Calculated properties

formula & theory & calculated least direct gap [eV] \\
\hline
Li₂WO₄-I & rVV10 & 4.96 \\